Simulation summary

According to HSE06 on r2SCAN geometries, an O atom (bonded to 2 In and 1 Ga; 2.82 Å from the defect) at an O vacancy holding one H (charge -1; as H on metal; the missing O was bonded to 2 In and 1 Ga; nearest metals Ga at 1.6 Å, In at 2.3 Å, Ga at 3.3 Å, In at 3.6 Å and In at 3.7 Å) in low-density amorphous InGaZnO4 (4.75 g/cm³) (remark: such values missed their lab check; a learned potential made the glass; metals trap two of the electrons, and in HSE06 such forms are almost never as stable as charge +1) has a ¹⁷O quadrupolar coupling constant C_Q of 5.41 MHz.

At the DFT-r2SCAN level, an O atom (bonded to 1 In, 2 Ga and 1 Zn; 3.54 Å from the defect) at an O vacancy holding two H (charge 0; as two H on metals; the missing O was bonded to 1 Ga and 3 Zn; nearest metals Ga at 1.8 Å, Zn at 2.0 Å, Zn at 2.2 Å, Zn at 2.2 Å and Ga at 3.0 Å) in non-crystalline In–Ga–Zn oxide with [In]:[Ga]:[Zn] = 1:3:2 (remark: such values missed their lab check; a learned potential made the glass) shows a ¹⁷O quadrupolar coupling constant C_Q of 4.28 MHz and a quadrupolar asymmetry of 0.42.

According to DFT-r2SCAN, an O atom (bonded to 1 In and 3 Zn at 1.94 to 2.12 Å) in non-crystalline In–Ga–Zn oxide with [In]:[Ga]:[Zn] = 3:1:1 (defect-free, melt-quenched sample 3) (remark: such values missed their lab check; a learned potential made the glass) has a ¹⁷O quadrupolar coupling constant C_Q of 3.07 MHz and a quadrupolar asymmetry of 0.13.

At the LAK on r2SCAN geometries level, an O atom (bonded to 2 In and 2 Zn; 2.64 Å from the defect) at an O vacancy holding two H (charge 0; as two H on metals; the missing O was bonded to 3 In and 1 Zn; nearest metals Zn at 1.9 Å, In at 2.1 Å, In at 2.2 Å, In at 2.7 Å and Zn at 3.2 Å) in a-InZnO (In:Zn = 1:1) (remark: such values missed their lab check; a learned potential made the glass) shows a ¹⁷O quadrupolar coupling constant C_Q of 1.99 MHz.

According to LAK on r2SCAN geometries, an O atom (bonded to 4 In; 3.45 Å from the defect) at interstitial H (charge +1; as a hydroxyl; nearest metals Zn at 2.6 Å, Ga at 2.7 Å, Zn at 2.8 Å, Zn at 2.8 Å and In at 2.9 Å) in non-crystalline In–Ga–Zn oxide with [In]:[Ga]:[Zn] = 5:1:6 (remark: such values missed their lab check; a learned potential made the glass) has a ¹⁷O quadrupolar coupling constant C_Q of -1.38 MHz.

According to HSE06 on r2SCAN geometries, an O atom (bonded to 4 Ga; to 3 Ga without the defect; 2.58 Å from the defect) at interstitial H (charge -1; as H on metal; nearest metals Ga at 1.6 Å, Ga at 2.5 Å, Ga at 2.6 Å, Ga at 2.8 Å and Ga at 3.7 Å) in a-Ga2O3 (remark: such values missed their lab check; a learned potential made the glass; usually not the lowest form at this charge; includes a lasting rearrangement of the glass) has a ¹⁷O quadrupolar coupling constant C_Q of 2.59 MHz.

At the DFT-r2SCAN level, an O atom (of a hydroxyl; neighbours In at 2.15 Å (which has 5 O), In at 2.25 Å (5 O), In at 2.35 Å (4 O); H at 0.981 Å; 0.98 Å from the defect) at interstitial H (charge -1; as a hydroxyl; nearest metals In at 2.5 Å, In at 2.7 Å, Zn at 2.7 Å, In at 2.8 Å and Ga at 3.0 Å) in non-crystalline In–Ga–Zn oxide with [In]:[Ga]:[Zn] = 2:1:1 (remark: such values missed their lab check; a learned potential made the glass; metals trap two of the electrons, and in HSE06 such forms are almost never as stable as charge +1; includes a lasting rearrangement of the glass) shows a ¹⁷O quadrupolar coupling constant C_Q of -5.64 MHz and a quadrupolar asymmetry of 0.49.

According to LAK on r2SCAN geometries, an O atom (bonded to 2 In and 2 Zn; to 3 In and 1 Zn without the defect; 2.76 Å from the defect) at an O vacancy (charge 0; the missing O was bonded to 2 In and 2 Zn; nearest metals In at 1.4 Å, Zn at 2.1 Å, In at 2.7 Å, Zn at 3.2 Å and Zn at 3.3 Å) in a-InZnO (In:Zn = 1:3) (remark: such values missed their lab check; a learned potential made the glass; includes a lasting rearrangement of the glass) has a ¹⁷O quadrupolar coupling constant C_Q of 2.10 MHz.

At the HSE06 on r2SCAN geometries level, an O atom (bonded to 1 Ga and 2 Zn; 3.32 Å from the defect) at an O vacancy (charge +2; the missing O was bonded to 1 Ga and 2 Zn; nearest metals Zn at 2.0 Å, Ga at 2.1 Å, Zn at 2.3 Å, In at 3.5 Å and Ga at 3.6 Å) in non-crystalline In–Ga–Zn oxide with [In]:[Ga]:[Zn] = 4:2:3 (remark: such values missed their lab check; a learned potential made the glass) shows a ¹⁷O quadrupolar coupling constant C_Q of 6.19 MHz.

According to LAK on r2SCAN geometries, an O atom (bonded to 3 In and 1 Ga; 3.39 Å from the defect) at interstitial H (charge +1; as a hydroxyl; nearest metals Zn at 2.3 Å, In at 2.6 Å, In at 2.8 Å, Ga at 2.8 Å and Zn at 3.3 Å) in non-crystalline In–Ga–Zn oxide with [In]:[Ga]:[Zn] = 1:1:2 (remark: such values missed their lab check; a learned potential made the glass) has a ¹⁷O quadrupolar coupling constant C_Q of 1.53 MHz.

At the HSE06 on r2SCAN geometries level, an O atom (bonded to 3 In and 1 Zn; 2.91 Å from the defect) at interstitial H (charge +1; as a hydroxyl; nearest metals In at 2.5 Å, In at 2.5 Å, In at 3.0 Å, In at 3.0 Å and In at 3.0 Å) in non-crystalline In–Ga–Zn oxide with [In]:[Ga]:[Zn] = 5:1:3 (remark: such values missed their lab check; a learned potential made the glass) shows a ¹⁷O quadrupolar coupling constant C_Q of 2.89 MHz.

According to DFT-r2SCAN, an O atom (bonded to 1 In, 1 Ga and 1 Zn; 2.91 Å from the defect) at an O vacancy holding two H (charge +2; as one H on metal and a hydroxyl; the missing O was bonded to 1 Ga and 3 Zn; nearest metals Zn at 1.8 Å, Zn at 1.9 Å, Zn at 2.1 Å, Ga at 2.4 Å and In at 3.4 Å) in non-crystalline In–Ga–Zn oxide with [In]:[Ga]:[Zn] = 1:2:1 (remark: such values missed their lab check; a learned potential made the glass) has a ¹⁷O quadrupolar coupling constant C_Q of 4.91 MHz and a quadrupolar asymmetry of 0.07.